{"compound": "LuMg2O2(BO3)", "space_group": "Pbam, No. 55", "system": "(201) face", "method": "r2SCAN+rVV10", "ionization potential (IP) [eV]": 5.1}
{"compound": "LiZrPt2", "space_group": "Fm-3m, No. 225", "method": "DFT-r2SCAN", "volume per atom [A^3/atom]": 16}
{"compound": "Pb2Sb3O9Br", "space_group": "P-3, No. 147", "system": "start: r²SCAN", "method": "G₀W₀@r2SCAN", "smallest vertical quasi-particle gap at the G₀W₀ level with an r²SCAN reference [eV]": 4.02, "r2SCAN-based G0W0 direct–fundamental gap difference [eV]": 0.23}
{"compound": "Sr3Pb2SnTe6", "space_group": "C2/m, No. 12", "system": "(10-1) face", "method": "DFT-r2SCAN", "ionization potential (IP) [eV]": 4.5}
{"compound": "Al3Si2C2N3", "space_group": "R3m, No. 160", "method": "HSEsol", "volume per atom [A^3/atom]": 10}
{"compound": "cubic BaF2", "space_group": "Fm-3m", "system": "(110) surface", "method": "r2SCAN+rVV10", "surface energy σ [J/m2]": 0.6, "measured": "BaF2 (Fm-3m): surface energy = 0.28 J/m² (experimental)"}
{"compound": "Ni7MnO8", "space_group": "Fm-3m", "system": "interstitial H", "method": "r2SCAN+U", "interstitial hydrogen binding energy [eV]": -2.15, "effective volume of one added hydrogen atom [Å³]": 4.9, "net spin moment change of the simulation cell after inserting one hydrogen atom [Bohr magnetons]": 1}
{"compound": "CsDyTe4", "space_group": "P4/nbm", "method": "DFT-HSE06", "remark": "4f levels left out", "calculated minimum direct energy gap [eV]": 1.49, "calculated energy gap including spin-orbit interaction [eV]": 0.64}
{"compound": "Cs8Ta8Si8PoS39", "space_group": "P1", "method": "HSEsol", "formation energy from the elements [eV atom⁻¹]": -1.1}
{"compound": "VMo2B4", "space_group": "Immm, No. 71", "method": "DFT-r2SCAN", "formation energy from the elements [eV atom⁻¹]": -0.6}
{"compound": "ZnTa2O4", "space_group": "P6_3/mmc, No. 194", "method": "DFT-r2SCAN", "compression modulus [GPa]": 173}
{"compound": "RaBe2As2", "space_group": "P-3m1, No. 164", "method": "DFT-r2SCAN", "volume per atom [A^3/atom]": 22}
{"compound": "Zr4BN2", "space_group": "Cmcm, No. 63", "system": "neutral nitrogen vacancy (V_N), N-rich chemical potentials", "method": "DFT-r2SCAN", "E_form [eV]": 4.3}
{"compound": "MgTi(BO3)2", "space_group": "R-3, No. 148", "method": "DFT-r2SCAN", "volume per atom [A^3/atom]": 9}
{"compound": "LiSr8Cu3(AsO4)7(SO4)", "space_group": "P1", "method": "r2SCAN+U", "remark": "the magnetic order is undecided", "highest magnetic moment on any atom [Bohr magnetons]": 0.71, "saturation magnetisation μ_0M_s [T]": 0.01, "lowest energy among non-FM spin configurations, referenced to FM [meV per magnetic atom]": -7}
{"compound": "BaSrZr2O6", "space_group": "Pmn2_1, No. 31", "method": "DFT-r2SCAN", "volume per atom [A^3/atom]": 14}
{"compound": "Ti2Ga5Ge", "space_group": "P-4m2, No. 115", "method": "DFT-PBEsol", "compression modulus [GPa]": 113}
{"compound": "Sc7O6N2", "space_group": "P-1, No. 2", "method": "DFT-r2SCAN", "crystallographic density D_x [g cm⁻³]": 4.20, "energy above the convex hull of competing phases [meV/atom]": 29, "cohesive energy of the solid [eV atom⁻¹]": 6.82, "density of states at the Fermi energy [per eV per atom]": 0.25}
{"compound": "CdSe3I2", "space_group": "P-1, No. 2", "method": "DFT-r2SCAN", "volume per atom [A^3/atom]": 36}
{"compound": "Ga2S3 (gallium(III) sulfide)", "space_group": "Iba2, No. 45", "method": "DFT-r2SCAN", "formation energy from the elements [eV atom⁻¹]": -0.8, "measured": "Ga2S3 (Cc): formation enthalpy = -516.3 kJ/mol (298 K)"}
{"compound": "InNbO2", "space_group": "P-6m2", "method": "r2SCAN+rVV10", "volume per atom [A^3/atom]": 13}
{"compound": "Sr3PtHf2O9", "space_group": "P2_1/c, No. 14", "method": "DFT-r2SCAN", "shear modulus [GPa]": 89, "modulus of elasticity [GPa]": 227}
{"compound": "Ba3Bi4O12", "space_group": "Im-3m", "method": "DFT-r2SCAN", "volume per atom [A^3/atom]": 16}
{"compound": "La3SnN", "space_group": "Pm-3m, No. 221", "method": "r2SCAN+rVV10", "weighted surface energy γ̄ (Wulff shape) [J/m2]": 1.05, "Wulff area ratio A_{hkl}/A_total for the dominant form [%]": 39, "Wulff shape flatness": 1, "crystal elongation from the Wulff construction": 1, "equilibrium crystal shape (ECS) sphericity Ψ": 0.96, "5 nm particle formation energy [eV atom⁻¹]": -0.969}